According to optB86b-vdW, ordered GaSb<sub>0.5</sub>As<sub>0.5</sub> [Cm] (remark: doubtful: it includes the strain energy of another functional's geometry) has an energy of mixing from GaSb and GaAs in the R-3m structure of 6.783 meV/atom.